First-principles data

| crystal | symmetry | method | compression modulus [GPa] |
|---|---|---|---|
| Ba2As5P | Cm, No. 8 | DFT-PBEsol | 41 |
| Al2PAs | P-6m2 | DFT-PBEsol | 100 |